Relaxed structures from a DFT study of HfNBr3 adsorbed on Hf/N-terminated HfN(100)

They can include metastable forms and reference structures, such as a clean host or a free molecule. Learned potentials proposed many of the starting structures, and made any amorphous part.

A slab (Br3Hf41N41), relaxed in rev-vdW-DF2 with the first 40 atoms held:
85
Lattice="10.1277 0 0 0 10.1277 0 0 0 25" pbc="T T F"
N 0.01 0 6
Hf 5.074 0 6
N 3.048 1.013 6
Hf 8.112 1.013 6
Hf 1.023 2.026 6
N 6.087 2.026 6
Hf 4.061 3.038 6
N 9.125 3.038 6
N 2.035 4.051 6
Hf 7.099 4.051 6
Hf 0.01 5.064 6
N 5.074 5.064 6
Hf 3.048 6.077 6
N 8.112 6.077 6
N 1.023 7.089 6
Hf 6.087 7.089 6
N 4.061 8.102 6
Hf 9.125 8.102 6
Hf 2.035 9.115 6
N 7.099 9.115 6
Hf 0.01 0 8.265
N 5.074 0 8.265
Hf 3.048 1.013 8.265
N 8.112 1.013 8.265
N 1.023 2.026 8.265
Hf 6.087 2.026 8.265
N 4.061 3.038 8.265
Hf 9.125 3.038 8.265
Hf 2.035 4.051 8.265
N 7.099 4.051 8.265
N 0.01 5.064 8.265
Hf 5.074 5.064 8.265
N 3.048 6.077 8.265
Hf 8.112 6.077 8.265
Hf 1.023 7.089 8.265
N 6.087 7.089 8.265
Hf 4.061 8.102 8.265
N 9.125 8.102 8.265
N 2.035 9.115 8.265
Hf 7.099 9.115 8.265
Hf 8.075 0.999 10.521
Hf 1.038 2.008 10.519
Hf 4.071 3.004 10.52
Hf 7.083 4.035 10.517
Hf 0.011 5.064 10.505
Hf 3.065 6.096 10.507
Hf 6.062 7.129 10.522
Hf 9.11 8.116 10.518
Hf 2.082 9.114 10.522
N 0.014 -0.001 10.569
N 3.048 1.007 10.561
N 6.081 2.018 10.57
N 9.125 3.031 10.558
N 2.041 4.053 10.566
N 5.073 5.064 10.567
N 8.101 6.076 10.564
N 1.024 7.093 10.564
N 4.064 8.104 10.587
N 7.095 9.114 10.559
Hf 5.07 10.122 10.656
Hf 0.009 0.001 12.703
Hf 9.132 3.04 12.7
Hf 2.024 4.054 12.699
Hf 5.081 5.043 12.704
Hf 8.114 6.061 12.699
Hf 0.994 7.079 12.699
N 8.127 1.021 12.789
Hf 2.988 1.057 12.813
N 0.989 2.036 12.797
Hf 6.128 2.098 12.824
N 4.049 3.052 12.787
N 7.114 4.085 12.799
N 0.011 5.06 12.842
N 3.03 6.041 12.796
N 6.099 7.058 12.765
N 9.156 8.087 12.795
N 2.006 9.101 12.765
Hf 7.173 9.094 12.812
N 5.081 0.009 12.973
Hf 4.017 8.011 13.067
N 4.154 8.287 15.01
Hf 4.999 9.976 15.116
Br 2.732 1.2 15.569
Br 6.268 2.394 15.555
Br 7.442 8.979 15.569

A slab (Br3Hf41N41), relaxed in rev-vdW-DF2 with the first 40 atoms held:
85
Lattice="10.1277 0 0 0 10.1277 0 0 0 25" pbc="T T F"
N 0.01 0 6
Hf 5.074 0 6
N 3.048 1.013 6
Hf 8.112 1.013 6
Hf 1.023 2.026 6
N 6.087 2.026 6
Hf 4.061 3.038 6
N 9.125 3.038 6
N 2.035 4.051 6
Hf 7.099 4.051 6
Hf 0.01 5.064 6
N 5.074 5.064 6
Hf 3.048 6.077 6
N 8.112 6.077 6
N 1.023 7.089 6
Hf 6.087 7.089 6
N 4.061 8.102 6
Hf 9.125 8.102 6
Hf 2.035 9.115 6
N 7.099 9.115 6
Hf 0.01 0 8.265
N 5.074 0 8.265
Hf 3.048 1.013 8.265
N 8.112 1.013 8.265
N 1.023 2.026 8.265
Hf 6.087 2.026 8.265
N 4.061 3.038 8.265
Hf 9.125 3.038 8.265
Hf 2.035 4.051 8.265
N 7.099 4.051 8.265
N 0.01 5.064 8.265
Hf 5.074 5.064 8.265
N 3.048 6.077 8.265
Hf 8.112 6.077 8.265
Hf 1.023 7.089 8.265
N 6.087 7.089 8.265
Hf 4.061 8.102 8.265
N 9.125 8.102 8.265
N 2.035 9.115 8.265
Hf 7.099 9.115 8.265
Hf 5.077 0.027 10.518
Hf 8.098 1.027 10.517
Hf 1.046 2.042 10.519
Hf 7.054 4.049 10.524
Hf 0.026 5.056 10.517
Hf 3.071 6.037 10.523
Hf 6.07 7.064 10.51
Hf 9.126 8.105 10.513
Hf 2.039 9.114 10.525
N 0.008 0.01 10.554
N 3.053 1.016 10.572
N 6.091 2.029 10.56
N 9.118 3.043 10.568
Hf 4.072 3.056 10.616
N 2.036 4.052 10.561
N 5.075 5.067 10.584
N 8.112 6.071 10.568
N 1.033 7.083 10.564
N 4.063 8.101 10.567
N 7.093 9.107 10.564
Hf 3.026 0.973 12.727
Hf 9.13 3.034 12.704
Hf 8.133 6.087 12.704
Hf 1.021 7.102 12.706
Hf 4.054 8.116 12.705
Hf 7.107 9.117 12.702
Hf 0.006 10.121 12.7
N 8.139 1.006 12.783
N 1.013 2.007 12.798
Hf 6.121 1.996 12.813
Hf 1.99 4.057 12.815
N 7.128 4.061 12.77
N 10.115 5.076 12.781
N 3.038 6.103 12.769
N 6.102 7.12 12.789
N 9.122 8.105 12.848
N 5.075 10.111 12.794
N 2.035 9.107 12.855
N 4.046 3.011 13.048
Hf 5.107 5.129 13.077
N 5.027 4.971 15.038
Hf 4.206 3.328 15.409
Br 6.369 1.717 15.503
Br 1.618 4.094 15.505
Br 4.027 2.973 17.93
